First-principles data

We ran HSE06 on a (101)-oriented F4FeSn surface [P-1] (terminated by a half-occupied layer of Fe over F, from the bulk band edges) and found that its E_vac − E_CBM is 2.1 eV.
When the P self-interstitial in Ca3Ga2P4 [C2/c] (in the growth limit that most favours this defect) is calculated with r2SCAN with HSE06 band edges (remark: further charges may be stable), the midgap formation energy is 1.37 eV.
We ran DD-RSH-CAM on the O self-interstitial in orthorhombic BaO3Si and found that its (+/0) defect level above the top of the valence band is 2.59 eV and its (+/0) defect level below the bottom of the conduction band is 6.02 eV.
When a Zr-on-Y substitution in AlSr2Te5Y [Cmc2_1] (in the growth limit that most favours this defect) is calculated with r2SCAN+rVV10 with HSE06 band edges (remark: further charges may be stable), the formation energy in the +1 charge state with the Fermi level at the valence band maximum is -0.66 eV, the formation energy in the 0 charge state with the Fermi level at the valence band maximum is 0.50 eV and the formation energy in the -1 charge state with the Fermi level at the valence band maximum is 2.56 eV.
When Al on Pb's site in Rb2Li14Pb3O14 [Immm] (site 2c at 0.5 0.5 0) is calculated with r2SCAN with HSE06 band edges, the zero-phonon line energy E_ZPL for capture of an electron by the defect with charge 0 is 1.84 eV, the reorganisation energy λ for electron capture by a centre of charge 0 is 1.22 eV, the mean phonon energy ħω for electron capture at q = 0 is 62 meV, the Huang–Rhys factor (lower bound) for electron capture in the 0 charge state is 19.8 and the classical barrier for electron capture by multiphonon emission at a center of charge 0 is 0.08 eV.
We ran r2SCAN+rVV10 on the (011) surface of C9H11Cu2N15 [P-1] (ending in N (out of HN) over H, H, HN, H (out of HN) and C2H, from the bulk band edges) and found that its ionisation energy is 5.6 eV.
When a Cl-on-O substitution in AsNbO5 [P4/n] (2c position, (x, y, z) = (0.25, 0.25, 0.73)) is calculated with HSE06 (remark: further charges may be stable), the (+/0) defect level above the top of the valence band is 3.81 eV and the (+/0) defect level below the bottom of the conduction band is 1.02 eV.
When a (11-23)-oriented OTi3 surface [P312] (terminated by 3 Ti over 2 O) is calculated with r2SCAN, the γ_surf is 1.9 J m⁻².
We ran r2SCAN with HSE06 band edges on a Mg-on-Zn antisite in Cd2MgO4Zn [Imma] (in the growth limit that most favours this defect) (remark: Its formation energy is below zero at every Fermi level, so either the crystal takes up this defect in bulk, or a competing phase that would limit it isn't listed) and found that its midgap formation energy is -0.22 eV.
When Mo on Bi's site in Cs5BiMo4O16 [C2/c] is calculated with r2SCAN with HSE06 band edges, the (3+/2+) defect level above the top of the valence band is 1.14 eV, the (3+/2+) defect level below the bottom of the conduction band is 3.73 eV, the (2+/+) defect level above the top of the valence band is 1.91 eV, the (2+/+) defect level below the bottom of the conduction band is 2.96 eV, the (+/0) defect level above the top of the valence band is 2.73 eV and the (+/0) defect level below the bottom of the conduction band is 2.14 eV.
We ran r2SCAN on the (10-10) surface of CsSb(PO4)2 [P-3] (ending in O (out of PO2) over PO (out of PO2) and O, from the bulk band edges) and found that its ionisation energy is 8.4 eV.
When a neutral vacant Zn site in AlPdRhZn [P4mm] (Zn-rich conditions) is calculated with r2SCAN, the formation enthalpy is 1.4 eV.
We ran HSE06 on the (0001) surface of B6O [R-3m] (ending in 3 B over 3 B, from the bulk band edges) and found that its ionisation energy is 7.8 eV.
We ran HSE06 on a (100)-oriented CuNb13O33 surface [C2/m] (terminated by a half-occupied layer of O over Nb, O, a half-occupied layer of O, NbO, O, a half-occupied layer of O and NbO2, from the bulk band edges) and found that its ionisation energy is 5.6 eV.
We ran HSE06 on a (110)-oriented Cu2HgS3SeSi surface [Cm] (terminated by a half-occupied layer of Hg over S, from the bulk band edges) and found that its E_vac − E_CBM is 4.2 eV.
When a (01-1)-oriented Hf7O16Ti surface [P-1] (terminated by 2 O over 2 O and HfTiO2) is calculated with r2SCAN, the γ_surf is 1.6 J m⁻².
We ran HSE06 on a Br-on-O substitution in anatase (O2Ti) (remark: further charges may be stable) and found that its (+/0) defect level below the bottom of the conduction band is 0.00 eV.
We ran r2SCAN+rVV10 with HSE06 band edges on a vacant S site in α-SSn [Pnma] (remark: further charges may be stable) and found that its (2+/0) defect level above the top of the valence band is 0.47 eV, its (2+/0) defect level below the bottom of the conduction band is 0.71 eV, its (0/2-) defect level above the top of the valence band is 1.12 eV and its (0/2-) defect level below the bottom of the conduction band is 0.06 eV.
We ran HSE06 on Ca on Sn's site in CaSnO3 [Pnma] (remark: further charges may be stable) and found that its (2+/-) defect level above the top of the valence band is 1.04 eV, its (2+/-) defect level below the bottom of the conduction band is 3.15 eV, its (-/2-) defect level above the top of the valence band is 1.28 eV and its (-/2-) defect level below the bottom of the conduction band is 2.91 eV.
We ran r2SCAN on a (11-1)-oriented La2O4 surface [C2/m] (terminated by O over O and La) and found that its shift of the outer O atoms toward the vacuum, relative to the slab midplane is -0.19 Å.
When a N-on-Se substitution in AgAs3Rb2Se6 [P2_1/c] (4e site at (0.22, 0.11, 0.92), most favorable growth conditions for the defect) is calculated with r2SCAN+rVV10 with HSE06 band edges (remark: further charges may be stable), the formation energy in the +1 charge state with the Fermi level at the valence band maximum is 3.17 eV and the formation energy in the -1 charge state with the Fermi level at the valence band maximum is 3.37 eV.
We ran r2SCAN on a (110)-oriented O4RhV surface [Cmcm] (terminated by V over O) and found that its γ_surf is 1.3 J m⁻².
When interstitial F (F_i) diffusion in GaSb (zinc-blende, 1- charge state) is calculated with RPA+ on HSE06's orbitals (remark: not checked against measurements), the energy barrier for migration in three dimensions is 0.73 eV.
When a Si-on-Ti antisite in O6Si2Ti [C2/c] (in the growth limit that most favours this defect) is calculated with r2SCAN with HSE06 band edges, the formation energy in the +2 charge state with the Fermi level at the valence band maximum is 0.99 eV, the formation energy in the +1 charge state with the Fermi level at the valence band maximum is 0.20 eV and the formation energy in the 0 charge state with the Fermi level at the valence band maximum is 1.37 eV.
We ran HSE06 on the (110) surface of Bi2Pt2O7 [Fd-3m] (ending in BiPtO3 over 2 O, from the bulk band edges) and found that its ionisation energy is 5.6 eV.
When a (001)-oriented beta′-NbRu surface (terminated by Nb over Ru) is calculated with r2SCAN, the work function is 4.5 eV.
We ran r2SCAN on a (100)-oriented BiRhS surface [P2_13] (terminated by BiS over Rh, from the bulk band edges) and found that its ionisation energy is 4.9 eV.
We ran r2SCAN+U on a random substitutional alloy of LuV0.5Co0.5O3 [Pnma] and found that its average vanadium–oxygen nearest-neighbour (NN) separation is 1.97 Å and its average cobalt–oxygen nearest-neighbour (NN) separation is 2.01 Å.
When a (011)-oriented O5TaV surface [Pnma] (terminated by O over a half-occupied layer of O and V) is calculated with r2SCAN, the occupied surface-state level above the bulk VBM is 0.85 eV and the mean in-plane tensile surface stress is 0.9 N/m.
When a vacant Ag site in AgCd2InS4 [I-42m] (in the growth limit that most favours this defect) is calculated with r2SCAN+rVV10 with HSE06 band edges, the formation energy in the +1 charge state with the Fermi level at the valence band maximum is 1.65 eV, the formation energy in the 0 charge state with the Fermi level at the valence band maximum is 1.63 eV and the formation energy in the -1 charge state with the Fermi level at the valence band maximum is 1.73 eV.
When a (101)-oriented AlFO4Sr3 surface [I4/mcm] (terminated by a half-occupied layer of O2F over Sr, O, SrAl, O, Sr, O2F and Sr) is calculated with r2SCAN, the shift of the outer O atoms toward the vacuum, relative to the slab midplane is -0.45 Å and the shift of the outer F atoms toward the vacuum, relative to the slab midplane is -0.14 Å.
We ran r2SCAN+rVV10 with HSE06 band edges on a Zn-on-Tb antisite in CsSe3TbZn [Cmcm] (in the growth limit that most favours this defect) and found that its midgap formation energy is 0.56 eV.